Calculated properties

[HSE06 hybrid DFT] AgPt2Cu (space group Pmmm): near-Fermi-level density of states (DOS, window half-width ≈ 0.2 eV) = 0.378 states/eV per atom, average electron speed at the Fermi level = 7.984 10⁵ m/s
[WC+SOC] Al2Y (space group I4/mmm): theoretical energy band gap = 0.00 eV; vs observed: Al2Y (Fd-3m): band gap 0 eV (a metal, no gap)